Calculations on a free-standing (110) film of 8 cation layers cut from monoclinic (P21/c) ZrO2 (1×2 cell, bare) with r2SCAN+rVV10 (remark: the same calculation in HSE06 missed its lab check; the k-mesh can miss a band edge) yield an E_vac − E_VBM(bulk) averaged over both surfaces of 6.08 eV.